Calculated properties

[MEAM (force field)] MnFe4 (space group P-1): volume = 12 Å³ per atom
[r2SCAN meta-GGA] ordered In₀.₈Ga₀.₂P₀.₆Sb₀.₄ (space group Imm2): volume = 28 Å³ per atom
[r2SCAN meta-GGA] Fr₂NiF₄ (space group I4/mmm): volume = 25 Å³ per atom
[DFT (PBEsol)] YNiAl₂ (space group Cmcm): volume = 17 Å³ per atom
[HSE06+D3] ordered SbSe₁.₅S₀.₅ (space group Cm): volume = 27 Å³ per atom
[DFT (PBEsol)] K₂PbMoWO₈ (space group R3m): volume = 17 Å³ per atom
[r2SCAN meta-GGA] ordered Cs₀.₅Rb₀.₅ICl₆ (space group R-3m): volume = 32 Å³ per atom
[r2SCAN meta-GGA] MnRuBiP₃ (space group Pm): volume = 16 Å³ per atom